First-principles data

Crystal; Symmetry; Functional; Remark; Result
K3F2Cl; P-3m1; r²SCAN; -; hole effective mass (harmonic mean over directions) 2.113 mₑ
rhombohedral SnZnS2; R3m; LDA (VWN); -; hole effective mass (harmonic mean over directions) 0.585 mₑ
rhombohedral Mg3Zn4S7; R3m; r²SCAN; -; hole effective mass (harmonic mean over directions) 0.629 mₑ
tetragonal ZnCdGeSe4; I-4; LDA; -; "hole effective mass (harmonic mean over directions) 0.274 mₑ; G_H 18.66 GPa; E_Hill 48.24 GPa; highest Γ-point phonon frequency of the simulation cell 276.1 cm-1; Cd2GeSe4–Zn2GeSe4 mixing energy (I-42m endmembers as reference) 1.465 meV atom⁻¹; Poisson's ratio ν_H in the Hill approximation 0.293"
Hg3Zn3Se4Te2; Cm; r²SCAN; -; hole effective mass (harmonic mean over directions) 0.113 mₑ
monoclinic MgRuSi2O6; C2/m; MVS; -; hole effective mass (harmonic mean over directions) 2.209 mₑ
monoclinic Be2Si2PSb3; C2; PBEsol; -; "hole effective mass (harmonic mean over directions) 0.214 mₑ; G_H 46.68 GPa; E_Hill 114.4 GPa; Poisson's ratio ν_H in the Hill approximation 0.225; longitudinal wave velocity of the polycrystalline aggregate 5.441 km s⁻¹"
tetragonal AgAuAl2S4; I-4; rSCAN; doubtful; hole effective mass (harmonic mean over directions) 0.938 mₑ